Simulation summary

At the r2SCAN+rVV10 level, CuSnO₂ in #99 shows a ΔE_f of -1.0 eV/atom.
According to PBEsol, WC-type tantalum carbide has a ΔE_f of -0.2 eV/atom. Experiment gives TaC (Fm-3m) a formation enthalpy of -34.1 kcal/mol, or -0.739 eV/atom (298.15 K).
At the SevenNet-l3i5 (machine-learned potential) level, Fe₃SSe₂ in #156 shows a ΔE_f of -0.1 eV/atom.
According to PBE+U, Gd₂Co₃Si₅ in #72 has a ΔE_f of -0.7 eV/atom.
According to PBEsol, InGa4P4Sb in R3m has a ΔE_f of -0.2 eV/atom.
At the PBE+U level, Na₂SnMn₃O₈ in #36 shows a ΔE_f of -1.9 eV/atom.
According to PBEsol, LiInTaP₃ in #40 has a ΔE_f of -0.2 eV/atom.
According to PET-OMAD-S (machine-learned potential), SnSi4Ge5 in Cm has a ΔE_f of 0.0 eV/atom.
At the PBEsol level, Ca₂TiSnO₆ in #225 shows a ΔE_f of -2.7 eV/atom.
At the MACE-MPA-0 (machine-learned potential) level, BiSbTe3 in R3m (remark: doubtful: it relaxed to a cell whose proportions differ from the given one's by over 8%) shows a ΔE_f of 0.0 eV/atom.
At the vdW-DF-cx level, SnBeS₂ in #99 shows a ΔE_f of -0.4 eV/atom.
At the PBEsol level, SnSbCl in #156 shows a ΔE_f of -0.2 eV/atom.
According to r2SCAN+rVV10, Na2TaNbO6 in R3 (remark: doubtful: it includes the strain energy of another functional's geometry) has a ΔE_f of -2.9 eV/atom.
At the r2SCAN level, KScRu₂O₆ in #123 (remark: doubtful: it includes the strain energy of another functional's geometry) shows a ΔE_f of -1.7 eV/atom.
At the PET-MAD-S 1.6 (machine-learned potential) level, Mo₆AlGa in #200 shows a ΔE_f of -0.2 eV/atom.
According to PET-MAD-S 1.6 (machine-learned potential), In₃GaP₄ in #217 has a ΔE_f of 0.1 eV/atom.